1. interstitial C at the coincidence interface of NiAl(110) with bcc Ta(110), most stable site, one solute atom per 0.70 nm², matched at 2:3 surface cells, rotated by 0°, Ta strained by 0.1% and 0.1%: r²SCAN (remark: an idealized interface, with no sites tried inside the Ta) distance between the carbon solute and its closest tantalum neighbor 2.07 Å, Bader charge of the C solute -1.81 e, carbon solute atomic volume from Voronoi analysis 10.8 Å3